compound & symmetry & system & functional & result \\
\hline
2H-molybdenum(IV) sulfide & - & barium dopant on a molybdenum site & hybrid DFT (HSE06) & distance from the Ba atom to its nearest neighbour, S (charge 0) 2.66 Å; displacement of the Ba atom from the lattice site (charge 0) 0.87 Å; distance from the Ba atom to its nearest neighbour, S (charge -1) 2.68 Å; displacement of the Ba atom from the lattice site (charge -1) 0.68 Å; distance from the Ba atom to its nearest neighbour, S (charge -2) 2.76 Å; displacement of the Ba atom from the lattice site (charge -2) 0.06 Å \\
2H-WS2 & P63/mmc & Ba on W's site & r²SCAN+rVV10 & distance from the Ba atom to its nearest neighbour, S (charge +1) 2.62 Å; displacement of the Ba atom from the lattice site (charge +1) 0.99 Å \\